Computed values

Formula	Symmetry	System	Functional	Remark	Result
Sn3SiGe2N8	Cm, #8	-	HSE06	-	conduction-band effective mass 0.20 mₑ
L12 NbRu3	-	As at the Nb position, 1/8 substitution	r2SCAN	-	cell length a 3.865 Å; average distance from the dopant site to its 12 nearest neighbors 2.703 Å; relative variation of the volume per atom -0.537 %
V2W2B3C	Cm, #8	-	SCAN	doubtful: it includes the strain energy of another functional's geometry	mixing energy relative to VWB2 and VWC2 in the Amm2 structure 119.6 meV per atom
filled skutterudite CeFe4As12	-	neutral N in an interstitial position, supercell of 34 atoms	optPBE-vdW	-	net spin magnetization integrated over the cell 0.983 Bohr magnetons; largest atomic spin magnetic moment 0.182 Bohr magnetons